Crystal & Space group & System & Functional & Energy of formation [eV/atom] & experimental value \\
\hline
MnGa2 & Cmmm & - & r2SCAN+rVV10 & -0.1 & - \\
Cs2VF5 & P4/mmm & - & r2SCAN+U & -3.2 & - \\
LaIr2BeSi & P4/nmm & - & DFT (PBE) & -0.8 & - \\
Sn2OF5 & C2/m & - & DFT (PBE) & -2.3 & - \\
Zr2TcH6 & I4/mmm & - & DFT (r2SCAN) & -0.4 & - \\
Li2SnN2 & P-3m1 & - & r2SCAN+rVV10 & -0.4 & - \\
RuO4 & C2/c & - & DFT (r2SCAN) & -0.7 & formation enthalpy = -0.497 eV/atom (monoclinic, 298 K) \\
BaAl2O4 & Ima2 & - & DFT (r2SCAN) & -3.3 & BaAl2O4 (P63): formation enthalpy = -557.88 kcal/mol (298 K) \\
vacancy-ordered double perovskite Rb2SnBr6 & Fm-3m & - & HSEsol & -1.3 & - \\
Ta2B9 & P-62m & - & DFT (r2SCAN) & 0.2 & - \\
KInSe2 & I-42d & - & r2SCAN+rVV10 & -1.1 & - \\
chalcopyrite CdSnAs2 & I-42d & - & DFT (PBE) & -0.1 & formation enthalpy = -60.7 kJ/mol \\
LaCr2Si2C & P4/mmm & no spin & DFT (r2SCAN) & -0.4 & - \\
KNi2GeP & P21/m & - & DFT (r2SCAN) & -0.4 & - \\
Hf2N2Se & P-3m1 & - & DFT (r2SCAN) & -1.9 & - \\
TiTc2Mn & Fm-3m & - & DFT (r2SCAN) & -0.2 & - \\